Calculated properties

According to HSE06, sulfur on a lattice site adjacent to the oxygen interstitial (S_Si–O_i) in diamond cubic Si [Fd-3m, No. 227] (charge +1, spin 1/2, about C1 symmetry, nucleus: Si with 3 Si at 2.31 to 2.32 Å, with the most spin) (remark: the isotropic part lacks core polarization) has a ²⁹Si isotropic hyperfine coupling constant of -185 MHz and a ²⁹Si dipolar hyperfine coupling T (A∥ = a_iso + 2T) of -53.1 MHz.